Crystal, Symmetry, System, Theory, Result
NpSb2Te6Tl3, "C2/m, #12", -, r2SCAN+rVV10, Np spin moment magnitude (with SOC) 3.68 μ_B
MgRh4Zn7, "P-1, #2", -, r2SCAN, worst-axis resistivity scaling figure of merit ρ_0 × λ 22.2 ×10⁻¹⁶ Ω m²
Sc2MgZr2, P-3m1, -, r2SCAN, shortest Sc–Zr distance 3.18 Å; Zr–Zr nearest-neighbor distance 3.18 Å; Mg–Mg nearest-neighbor distance 3.26 Å
Ce4AmO9, Imm2, -, r2SCAN+U, plasma frequency 0.38 eV; square root of the mean-square Fermi velocity 0.36 ×10⁵ m/s; product of resistivity and mean free path 133 ×10⁻¹⁶ Ω m²; lowest free-carrier plasma energy 0.19 eV; maximum plasma energy ħω_p 0.46 eV; resistivity–mean free path product along the best axis 88.1 ×10⁻¹⁶ Ω m²
La2PtSi, "Amm2, #38", -, r2SCAN, second-order elastic constant C44 20.4 GPa; second-order elastic constant C55 29.5 GPa; second-order elastic constant C66 32.4 GPa
AcO12Pa3Rb4, "Im-3m, #229", -, r2SCAN, interband ε_2 at 0.5 eV 5.4; interband ε_2 at 0.75 eV 0.62; interband ε_2 at 1 eV 0.17; interband ε_2 at 1.25 eV 0.48; interband ε_2 at 1.5 eV 0.85; interband ε_2 at 2 eV 0.61
GaRh2Y, "R-3m, #166", -, r2SCAN, worst-axis resistivity scaling figure of merit ρ_0 × λ 31.6 ×10⁻¹⁶ Ω m²
Ni8AlSi2, Immm, -, r2SCAN, heat of formation -0.42 eV atom⁻¹
Ir2La6Pt, "P-31m, #162", -, r2SCAN, total DOS at the Fermi energy calculated with SOC 0.80 per eV per atom; cohesive energy with SOC 5.26 eV atom⁻¹
Mo3TaV2, "P4/mmm, #123", -, r2SCAN, calculated band gap 0.00 eV
AgCa5O6, "C2/m, #12", -, HSE06, maximum absolute local magnetic moment on Ag (atomic-sphere integration) 0.41 μ_B; maximum absolute local magnetic moment on O (atomic-sphere integration) 0.16 μ_B
H2IS2Y, "P2_1/m, #11", -, r2SCAN+rVV10 shifted to the HSE06 gap, refractive index in the long-wavelength limit 2.19; optical dielectric constant 4.78; refractive index at 589 nm 2.27; long-wavelength refractive-index anisotropy 0.129; optical anisotropy Δn (589 nm) 0.148; Abbe number (ν_d) 19
Ba3CaO9Te2, "P-3m1, #164", -, r2SCAN, total DOS at the Fermi energy calculated with SOC 0.01 per eV per atom
Cu4GaGe, "Imma, #74", -, r2SCAN, worst-axis resistivity scaling figure of merit ρ_0 × λ 19.7 ×10⁻¹⁶ Ω m²
AsIrPd, "P4/nmm, #129", 193Ir Mössbauer spectrum, r2SCAN, Ir Mössbauer isomer shift with respect to iridium metal -1.17 mm/s
Cl3OSc2, "C2/m, #12", -, r2SCAN+rVV10, number of 3d electrons per scandium atom in filled states 1.4; occupied Sc 3d band centre relative to the VBM -4.38 eV; number of 2p electrons per oxygen atom in filled states 4.9; occupied O 2p band centre relative to the VBM -6.06 eV; number of 3p electrons per chlorine atom in filled states 5.4; occupied Cl 3p band centre relative to the VBM -5.23 eV
MnNb2Pd, "P4/mmm, #123", -, r2SCAN, net magnetic moment μ 0.00 μB/atom
Cu6NiRh, "P4/mmm, #123", -, r2SCAN, spectral reflectance R(λ) at 450 nm 60 %; spectral reflectance R(λ) at 550 nm 58 %; spectral reflectance R(λ) at 633 nm 60 %; spectral reflectance R(λ) at 650 nm 61 %
AgBa2Zn5, "Cmcm, #63", -, r2SCAN, worst-axis resistivity scaling figure of merit ρ_0 × λ 33.3 ×10⁻¹⁶ Ω m²
Ba2GaZn3, "Cm, #8", -, r2SCAN, hyperbolic bandwidth 0.00 eV; average imaginary part of the interband relative permittivity (800–2500 nm) 31
BCHf2, "Cmcm, #63", -, r2SCAN, B–B nearest-neighbor distance 1.90 Å; shortest Hf–C distance 2.23 Å
FeMnV2, "P4/mmm, #123", -, r2SCAN, logarithmic volume derivative of the magnetic moment 1.50; bulk modulus 111 GPa
C6H6B2O4F2, "P-1, #2", -, r2SCAN+rVV10, number of 2p electrons per carbon atom in filled states 2.7; occupied C 2p band centre relative to the VBM -4.57 eV; number of 1s electrons per hydrogen atom in filled states 0.5; occupied H 1s band centre relative to the VBM -6.66 eV; number of 2p electrons per boron atom in filled states 1.3; occupied B 2p band centre relative to the VBM -5.20 eV
B4VY, "Pbam, #55", -, r2SCAN, bulk modulus B_0 214 GPa